Calculations on LuBO3 (R3) with r²SCAN yield a net magnetization of 0.0 μB/atom.

Calculations on InTeBr (P3m1) with r2SCAN+rVV10 yield a density of 4.83 g/cc and a cohesive energy per atom of 2.86 eV atom⁻¹.

With r2SCAN+rVV10, we obtain for CaMg5Sb2As2 (P-3m1) a highest hole effective mass in any crystal direction of 8.60 m0, a smallest vertical gap to the next band up among states near the conduction band edge of 0.23 eV and a limited DOS effective mass of electrons of 1.58 m0.

Calculations on Ca2ZrTiO6 (R3) with HSE yield a calculated band gap of 5.6 eV.

With r2SCAN+D4, we obtain for PtSe2 (R-3m) an E_f of -0.4 eV atom⁻¹.

Calculations on KMg2In4 (P4/mmm) with r²SCAN yield a net magnetization of 0.0 μB/atom.

Calculations on SO4Br2 (Fdd2) with r2SCAN+rVV10 yield a density of 3.31 g/cc, a decomposition energy (negative if stable) of 73 meV/atom and a cohesive energy per atom of 3.09 eV atom⁻¹.

With r²SCAN, we obtain for Eu3SiO5 (P4/ncc) a maximum atomic magnetic moment μ_max of 6.73 Bohr magnetons, a saturation magnetization of 1.92 T and an energy of the lowest non-ferromagnetic order relative to the ferromagnetic state of 8 meV per magnetic atom. In the lab, it shows a saturation moment per atom of 2.23 μB (0 K).

Calculations on ZrHCl2 (Cmcm) with r2SCAN, from the optical spectrum yield a plasma frequency of the Drude term of 2.89 eV.

Calculations on LiDyRhBi (F-43m) with r²SCAN (remark: 4f moments left out) yield a net magnetization of 0.0 μB/atom.

With HSE, we obtain for KH (Fm-3m) a calculated band gap of 4.5 eV.

With phonons alone in r2SCAN, at 300 K, we obtain for ScNb2B6 (P6/mmm) a r2SCAN electron mean free path at 300 K of 14.3 nm.